We ran transition-state theory on r²SCAN+rVV10 on the reaction O-GeF3* + H2O → O-GeF2(OH)* + HF (co-reactant's ligand exchange; following O-H* + GeF4 → O-GeF3* + HF; the grafted Ge is bonded to one O of the surface) on α-cristobalite SiO2(101) with a single-silanol density of 4.9 nm⁻² (1.63 nm² cell) (remark: this method missed its lab check on barriers; a higher saddle may lie on the way; the products lie above the transition state) and found that its base-10 logarithm of the forward reaction rate (s⁻¹ per vacant site) for the gaseous reactant at 1 Torr and 300 °C is 4.7, its base-10 logarithm of the forward reaction rate (s⁻¹ per vacant site) for the gaseous reactant at 1 Torr and 400 °C is 4.0, its log10 of the rate constant (s⁻¹) for reaction from the adsorbed state at 100 °C is 8.3, its log10 of the rate constant (s⁻¹) for reaction from the adsorbed state at 200 °C is 9.1, its log10 of the rate constant (s⁻¹) for reaction from the adsorbed state at 300 °C is 9.5 and its log10 of the rate constant (s⁻¹) for reaction from the adsorbed state at 400 °C is 9.8.
When the etch step (*Si)SiF3 + Cl(g) → *Si• + SiClF3(g) (Cl• breaking the last Si-Si back bond; once the site has reacted with 2 F2) on Si(111), with one F on each top Si atom (1.15 nm² cell) is calculated with transition-state theory on HSE06-D3(BJ)//r²SCAN+rVV10 (remark: this method missed its lab check on barriers; an adsorbed atom starts beneath the surface; its electronic state is in doubt; semilocal DFT tends to lower or remove radicals' barriers; without the halogen atom's spin-orbit coupling), the log10 of the rate per vacant site in s⁻¹ for barrier crossing from the gas phase, 1 Torr and 25 °C is -0.4, the log10 of the rate per vacant site in s⁻¹ for barrier crossing from the gas phase, 1 Torr and 250 °C is 1.7 and the log10 of the rate per vacant site in s⁻¹ for barrier crossing from the gas phase, 1 Torr and 600 °C is 2.8.
We ran transition-state theory on HSE06-D3(BJ)//r²SCAN+rVV10 on the reaction N-H* + AlHMe2 → N-AlMe2* + H2 (first ligand exchange) on (0001)-oriented beta-Si3N4 with surface concentrations of 6.0 NH2/nm2 and 6.0 NH/nm2 (1.50 nm² cell) (remark: r2SCAN+rVV10 missed its lab check on barriers) and found that its base-10 logarithm of the forward reaction rate (s⁻¹ per vacant site) for the gaseous reactant at 1 Torr and 400 °C is 3.3, its log10 of the rate constant (s⁻¹) for reaction from the adsorbed state at 100 °C is -2.0, its log10 of the rate constant (s⁻¹) for reaction from the adsorbed state at 200 °C is 1.1, its log10 of the rate constant (s⁻¹) for reaction from the adsorbed state at 300 °C is 3.2 and its log10 of the rate constant (s⁻¹) for reaction from the adsorbed state at 400 °C is 4.6.
When the etch step (*Ge)3GeH + N2O(g) → (*Ge)2GeH-O-*Ge + N2(g) (N2O inserting O into the Ge-Ge back bond) on H-terminated Ge(111) (one H per surface Ge atom) (1.25 nm² cell) is calculated with transition-state theory on r²SCAN+rVV10 (remark: this method missed its lab check on barriers; a lower path may exist), the base-10 logarithm of the reaction rate in s⁻¹ per unoccupied site, starting from the gaseous reactant at 1 Torr and 25 °C is -30.1, the base-10 logarithm of the reaction rate in s⁻¹ per unoccupied site, starting from the gaseous reactant at 1 Torr and 250 °C is -15.6, the base-10 logarithm of the reaction rate in s⁻¹ per unoccupied site, starting from the gaseous reactant at 1 Torr and 600 °C is -7.7 and the log10 of the rate constant in s⁻¹ for reaction from the adsorbed state at 25 °C is -22.9.